MoSi$_7$C$_8$ (R3m, rhombohedral), C-site N (site 5 of 8), 12.5% N by GFN1-xTB (tight binding) -> mean density of states in a window of roughly ±0.4 eV centred on E$_F$ 0.222 states/eV per atom
In$_2$AlNAs$_2$ (Imm2, orthorhombic) by DFT (LDA) -> mean density of states in a window of roughly ±0.4 eV centred on E$_F$ 0.092 states/eV per atom
ordered Ga$_{1.5}$Al$_{0.5}$NAs (Cmm2, orthorhombic) by DFT (r2SCAN) (remark: doubtful) -> mean density of states in a window of roughly ±0.4 eV centred on E$_F$ 0.091 states/eV per atom
LaMn$_2$Ge$_2$ (I4/mmm, tetragonal), neutral La vacancy, 25-atom cell by DFT-PBE -> mean density of states in a window of roughly ±0.4 eV centred on E$_F$ 0.726 states/eV per atom, spin polarization near E$_F$ -29.08 %, net spin magnetisation per cell 20.72 μ_B, largest local magnetic moment (spin contribution) 2.251 μ_B
HfReS2Se2 (P-6m2), neutral Se vacancy, 24-atom cell by DFT (LDA) -> mean density of states in a window of roughly ±0.4 eV centred on E$_F$ 0.541 states/eV per atom
Zr$_5$CN$_4$ (R-3m, rhombohedral), neutral native C interstitial, 30-atom cell by DFT-PBEsol -> mean density of states in a window of roughly ±0.4 eV centred on E$_F$ 0.304 states/eV per atom
isoferroplatinum (Pt$_3$Fe) by revPBE (remark: doubtful) -> mean density of states in a window of roughly ±0.4 eV centred on E$_F$ 0.977 states/eV per atom, spin polarization near E$_F$ -32.52 %
W$_2$MoSi$_6$ (Fmmm, orthorhombic), neutral Si on the W site, 27-atom cell by DFT (r2SCAN) -> mean density of states in a window of roughly ±0.4 eV centred on E$_F$ 0.207 states/eV per atom
Co2Si-type Ni$_2$Ge by DFT-PBE -> mean density of states in a window of roughly ±0.4 eV centred on E$_F$ 0.493 states/eV per atom
Ti5Ga4 (P63/mcm), Pb substituting for Ga (9-fold site), 1 in 16 by DFT (r2SCAN) -> mean density of states in a window of roughly ±0.4 eV centred on E$_F$ 0.925 states/eV per atom
Sn$_2$CGe (P-4m2, tetragonal), C-site N, 25% N by DFT-PBEsol -> mean density of states in a window of roughly ±0.4 eV centred on E$_F$ 0.245 states/eV per atom
Co$_3$Fe (Pm-3m, cubic), neutral Fe on the Co site, 32-atom cell by DFT-PBE -> mean density of states in a window of roughly ±0.4 eV centred on E$_F$ 1.144 states/eV per atom, spin polarization near E$_F$ -37.65 %, net spin magnetisation per cell 59.26 μ_B, largest local magnetic moment (spin contribution) 2.559 μ_B